According to r2SCAN, an O atom (bonded to 3 In and 1 Ga; 3.26 Å from the defect) at an O vacancy holding one H (charge +1; as H on metal; the missing O was bonded to 2 In and 2 Zn; nearest metals In at 2.0 Å, Zn at 2.2 Å, In at 2.3 Å, Zn at 2.6 Å and In at 3.4 Å) in amorphous In-Ga-Zn oxide (In:Ga:Zn = 4:2:3) (remark: not checked against measurements; a learned potential made the glass; without the cell's charged background, about 0.2 eV higher per unit of positive charge; with the core hole its sign may differ) has an initial-state O 1s binding-energy shift (relative to its element's mean in the defect-free film) of 0.38 eV and an initial-state O 1s binding-energy shift (relative to the same atom without the defect) of 0.01 eV. At the r2SCAN level, an O atom (bonded to 2 In and 1 Zn; 3.85 Å from the defect) at an O vacancy (charge +2; the missing O was bonded to 3 In and 1 Ga; nearest metals In at 2.1 Å, Ga at 2.3 Å, In at 2.5 Å, In at 3.0 Å and Ga at 3.3 Å) in amorphous InGaZnO4 (a-InGaZnO4) (remark: not checked against measurements; a learned potential made the glass; includes a lasting rearrangement of the glass; without the cell's charged background, about 0.2 eV higher per unit of positive charge; with the core hole its sign may differ) shows an initial-state O 1s binding-energy shift (relative to its element's mean in the defect-free film) of -0.03 eV and an initial-state O 1s binding-energy shift (relative to the same atom without the defect) of 0.29 eV. According to r2SCAN, an O atom (bonded to 2 In and 1 Zn; to 3 In and 1 Zn without the defect; 2.56 Å from the defect) at interstitial H (charge -1; as H on metal; nearest metals In at 1.8 Å, In at 2.5 Å, In at 2.9 Å, Zn at 3.3 Å and Zn at 3.5 Å) in amorphous phase of In-Ga-Zn-O with 4:1:1 cation stoichiometry (remark: not checked against measurements; a learned potential made the glass; usually not the lowest form at this charge; includes a lasting rearrangement of the glass; without the cell's charged background, about 0.2 eV higher per unit of positive charge; with the core hole its sign may differ) has an initial-state O 1s binding-energy shift (relative to its element's mean in the defect-free film) of -0.28 eV and an initial-state O 1s binding-energy shift (relative to the same atom without the defect) of -0.70 eV. According to r2SCAN, an O atom (bonded to 1 In, 1 Ga and 1 Zn; 2.60 Å from the defect) at interstitial H (charge -1; as a hydroxyl; nearest metals Zn at 2.6 Å, In at 2.7 Å, In at 2.7 Å, Zn at 2.9 Å and In at 2.9 Å) in amorphous phase of In-Ga-Zn-O with 2:1:2 cation stoichiometry (remark: not checked against measurements; a learned potential made the glass; it may ionize in a larger cell; metals trap two of the electrons, and in HSE06 such forms are almost never as stable as charge +1; without the cell's charged background, about 0.2 eV higher per unit of positive charge; with the core hole its sign may differ) has an initial-state O 1s binding-energy shift (relative to its element's mean in the defect-free film) of 0.19 eV and an initial-state O 1s binding-energy shift (relative to the same atom without the defect) of -0.21 eV. At the r2SCAN level, an O atom (bonded to 2 In and 1 Ga; 2.90 Å from the defect) at an O vacancy holding two H (charge +2; as one H on metal and a hydroxyl; the missing O was bonded to 2 In and 1 Ga; nearest metals Ga at 1.9 Å, In at 2.1 Å, In at 2.2 Å, Ga at 3.2 Å and Ga at 3.2 Å) in amorphous phase of In-Ga-Zn-O with 1:3:2 cation stoichiometry (remark: not checked against measurements; a learned potential made the glass; without the cell's charged background, about 0.2 eV higher per unit of positive charge; with the core hole its sign may differ) shows an initial-state O 1s binding-energy shift (relative to its element's mean in the defect-free film) of -0.38 eV and an initial-state O 1s binding-energy shift (relative to the same atom without the defect) of 0.12 eV. At the r2SCAN level, an O atom (neighbours Ga at 1.84 Å (which has 3 O), Ga at 1.89 Å (4 O), Ga at 2.04 Å (6 O); 2.95 Å from the defect) at an O vacancy holding one H (charge +1; as H on metal; the missing O was bonded to 1 In and 2 Ga; nearest metals Ga at 1.7 Å, In at 2.0 Å, Ga at 2.8 Å, Ga at 2.9 Å and Ga at 3.3 Å) in amorphous phase of In-Ga-Zn-O with 2:3:1 cation stoichiometry (remark: not checked against measurements; a learned potential made the glass; without the cell's charged background, about 0.2 eV higher per unit of positive charge; with the core hole its sign may differ) shows an initial-state O 1s binding-energy shift (relative to its element's mean in the defect-free film) of -0.07 eV and an initial-state O 1s binding-energy shift (relative to the same atom without the defect) of -0.36 eV. At the r2SCAN level, an O atom (bonded to 2 In, 1 Ga and 1 Zn; 2.73 Å from the defect) at interstitial H (charge -1; as H on metal; nearest metals In at 1.7 Å, Zn at 2.8 Å, In at 3.1 Å, Ga at 3.2 Å and Ga at 3.2 Å) in amorphous phase of In-Ga-Zn-O with 3:2:1 cation stoichiometry (remark: not checked against measurements; a learned potential made the glass; usually not the lowest form at this charge; without the cell's charged background, about 0.2 eV higher per unit of positive charge; with the core hole its sign may differ) shows an initial-state O 1s binding-energy shift (relative to its element's mean in the defect-free film) of -0.01 eV and an initial-state O 1s binding-energy shift (relative to the same atom without the defect) of -0.08 eV. According to r2SCAN, an O atom (bonded to 4 In; 3.02 Å from the defect) at an O vacancy holding one H (charge -1; as H on metal; the missing O was bonded to 3 In; nearest metals In at 2.1 Å, In at 2.2 Å, In at 2.3 Å, In at 2.6 Å and In at 3.6 Å) in amorphous phase of In-Ga-Zn-O with 10:1:1 cation stoichiometry (remark: not checked against measurements; a learned potential made the glass; it may ionize in a larger cell; metals trap two of the electrons, and in HSE06 such forms are almost never as stable as charge +1; without the cell's charged background, about 0.2 eV higher per unit of positive charge; with the core hole its sign may differ) has an initial-state O 1s binding-energy shift (relative to its element's mean in the defect-free film) of 0.20 eV and an initial-state O 1s binding-energy shift (relative to the same atom without the defect) of 0.23 eV. At the r2SCAN level, an O atom (bonded to 3 Ga; 3.50 Å from the defect) at an O vacancy holding two H (charge +2; as one H on metal and a hydroxyl; the missing O was bonded to 1 In and 3 Ga; nearest metals Ga at 1.9 Å, Ga at 2.2 Å, Ga at 2.3 Å, In at 2.5 Å and Ga at 3.6 Å) in In-Ga-O in the amorphous phase (In:Ga at. ratio 1:5) (remark: not checked against measurements; a learned potential made the glass; without the cell's charged background, about 0.2 eV higher per unit of positive charge; with the core hole its sign may differ) shows an initial-state O 1s binding-energy shift (relative to its element's mean in the defect-free film) of -0.55 eV and an initial-state O 1s binding-energy shift (relative to the same atom without the defect) of 0.15 eV. At the r2SCAN level, an O atom (bonded to 3 In and 1 Zn; 3.40 Å from the defect) at an O vacancy (charge +2; the missing O was bonded to 2 In and 1 Zn; nearest metals Zn at 2.0 Å, In at 2.3 Å, In at 2.6 Å, Ga at 3.2 Å and Zn at 3.3 Å) in amorphous phase of In-Ga-Zn-O with 3:1:2 cation stoichiometry (remark: not checked against measurements; a learned potential made the glass; without the cell's charged background, about 0.2 eV higher per unit of positive charge; with the core hole its sign may differ) shows an initial-state O 1s binding-energy shift (relative to its element's mean in the defect-free film) of 0.33 eV and an initial-state O 1s binding-energy shift (relative to the same atom without the defect) of 0.08 eV.